Calculated properties

* CsNbO3 (I4/mmm): r²SCAN+rVV10 density 4.65 g/cm³, energy above competing phases 72 meV/atom, cohesive energy 5.92 eV/atom
* Li1 O2 Rb1 Zn1 (I4̄m2): r²SCAN density 4.51 g/cm³, energy above competing phases -23 meV/atom, cohesive energy 3.58 eV/atom
* scandium monosulfide (ScS) (P6₃/mmc): r²SCAN density 3.55 g/cm³, cohesive energy 5.55 eV/atom, states at Fermi level 0.536 per eV per atom [experiment: ScS (NaCl type, Fm-3m): density 3.66 g/cm³ (298 K)]
* B1 O3 Sb1 Sr3 (P6₃/mmc): r²SCAN density 4.35 g/cm³, energy above competing phases -57 meV/atom, cohesive energy 5.42 eV/atom
* Ca2 Ge1 Ir2 (Immm): r²SCAN density 8.75 g/cm³, energy above competing phases 73 meV/atom, cohesive energy 5.10 eV/atom, states at Fermi level 0.53 per eV per atom
* calcium fluoroberyllate (CaBeF₄) (P6₂22): r²SCAN density 2.43 g/cm³, energy above competing phases 41 meV/atom, cohesive energy 5.43 eV/atom
* ZrIrSn (P-62m): r²SCAN density 11.54 g/cm³, energy above competing phases 18 meV/atom, cohesive energy 6.14 eV/atom, states at Fermi level 0.14 per eV per atom
* Al5 Sr4 (P3̄m1): r²SCAN density 3.12 g/cm³, energy above competing phases 34 meV/atom, cohesive energy 3.04 eV/atom, states at Fermi level 0.64 per eV per atom
* Ge1 Te1 Zr1 (I4/mmm): r²SCAN+rVV10 density 7.45 g/cm³, energy above competing phases 34 meV/atom, cohesive energy 5.07 eV/atom, states at Fermi level 0.25 per eV per atom [experiment: Ge1 Te1 Zr1 (tetragonal, P4/nmm): density 7.66 g/cm³ (X-ray density)]
* Co1 Ge3 Tb1 (I4mm): r²SCAN density 8.28 g/cm³, energy above competing phases 27 meV/atom, states at Fermi level 0.29 per eV per atom
* Cs2CaMgCl6 (P4/mmm): r²SCAN+rVV10 density 3.19 g/cm³, energy above competing phases 16 meV/atom, cohesive energy 3.85 eV/atom
* Cu6 Ga4 S9 (P1): LDA density 4.84 g/cm³
* ThS2 (Fm-3m): r²SCAN+rVV10 density 6.67 g/cm³, energy above competing phases 11 meV/atom, cohesive energy 6.52 eV/atom [experiment: ThS2 (Pnma): density 7.3 g/cm³ (pycnometry), cohesive energy 6.15 eV per atom (heats of formation)]
* Al1 Li3 Se3 (P1): r²SCAN density 3.20 g/cm³, energy above competing phases 30 meV/atom, cohesive energy 3.58 eV/atom
* LuAuSi (P-6m2): r²SCAN+rVV10 density 11.81 g/cm³, energy above competing phases -72 meV/atom, cohesive energy 5.24 eV/atom, states at Fermi level 0.13 per eV per atom
* Ce1 H2 N2 (P1̄), spin polarization neglected: r²SCAN+rVV10 density 5.49 g/cm³, cohesive energy 4.65 eV/atom